First-principles data

According to r²SCAN+rVV10, CsTaS3 (P63/mmc) has a formation energy from the elements of -1.34 eV atom⁻¹.
According to DFT (r2SCAN), Cr2Mn6Cu3Al8Si10 (I4/mmm) has a shear elastic modulus of 131 GPa and an E of 317 GPa.
At the hybrid DFT (HSE06) level, Ba6CoSc2Ta3O18 (R-3m) shows a calculated band gap of 4.52 eV.
According to hybrid DFT (HSE06), K5Ni2O4F (I4/mmm) has a dominant Raman peak frequency from the HSE06 hybrid functional of 166 cm^-1, a Raman scattering efficiency of the strongest peak above 50 cm⁻¹ (HSE06) of 71.7 10⁻⁹ per cm and steradian, a sum of HSE06 scattering efficiencies of all Raman peaks above 50 cm⁻¹ excluding longitudinal optical phonons of 173.0 10⁻⁹ per cm and steradian, a strongest-peak-to-total Raman area ratio A_peak/A_total (HSE06) of 41 % and a HSE06 maximum zone-center phonon frequency without the non-analytical term correction of 909 cm^-1.